When intermetallic Y2Pt3CuSn4 (P-4m2, no. 115) is calculated with r²SCAN, the ε1 at 633 nm is 1.6 and the imaginary permittivity ε″ at 633 nm is 14.

We ran r2SCAN+rVV10 on Cs2HfCl4F2 (C2/m, no. 12) and found that its electric field gradient Vzz at Cs is -0.51 ×10²¹ V/m², its Cs quadrupolar asymmetry parameter ηQ is 0.34, its Cs quadrupolar coupling constant CQ (absolute value) is 0.042 MHz, its frequency of the uppermost Cs NQR line is 0.009 MHz, its electric field gradient Vzz at Hf is -37.0 ×10²¹ V/m² and its Hf quadrupolar asymmetry parameter ηQ is 0.04.

When La6Ru2N (P21/c) is calculated with r²SCAN, the partial DOS of La 5d states at EF per eV and La atom is 0.74, the partial DOS of La 4f states at EF per eV and La atom is 0.069, the partial DOS of Ru 4d states at EF per eV and Ru atom is 0.39 and the partial DOS of N 2p states at EF per eV and N atom is 0.092.

We ran r²SCAN on calcium gold aluminum silicide (Ca2Au3Al4Si2) (Cmmm, no. 65) and found that its hyperbolic bandwidth is 0.00 eV and its mean imaginary part of the interband dielectric function from 800 to 2500 nm is 24.

When Mg2TeS (R3m, no. 160) is calculated with r2SCAN+rVV10, the energy separation between the two highest valence bands is 0.00 eV.

When Sc8MnZn2 (C2/m) is calculated with r²SCAN, the elastic stiffness C11 is 105 GPa, the elastic stiffness C12 is 36.0 GPa, the elastic stiffness C13 is 43.0 GPa, the elastic stiffness C22 is 118 GPa, the elastic stiffness C23 is 45.5 GPa and the elastic stiffness C33 is 91.4 GPa.

We ran r²SCAN on intermetallic CaMg2Zn (Cmcm, no. 63) and found that its ε1 at 633 nm is -13 and its imaginary permittivity ε″ at 633 nm is 9.6.

When intermetallic VFeNiGa (I-4m2, no. 119) is calculated with r²SCAN, the E_form is -0.24 eV/atom.

When palladium copper antimonide (Pd8Cu2Sb) (C2/m, no. 12) is calculated with r²SCAN, the mean Pd Bader volume is 15.5 Å3, the mean Cu Bader volume is 11.4 Å3 and the mean Sb Bader volume is 16.2 Å3.

When thallium calcium iodide (TlCaI3) (Cmcm, no. 63) is calculated with r2SCAN+rVV10, the calculated direct gap Eg,dir with spin-orbit coupling included is 3.35 eV.

We ran r²SCAN on intermetallic Sc4Pd2Cu3 (C2/m, no. 12) and found that its average net Bader charge per Sc atom is 1.52 e, its average net Bader charge per Pd atom is -1.62 e and its average net Bader charge per Cu atom is -0.95 e.

When Ta3AlC2 (P63/mmc) is calculated with r²SCAN, the imaginary part of the dielectric constant due to interband transitions at 3 eV is 17 and the imaginary part of the dielectric constant due to interband transitions at 5 eV is 10.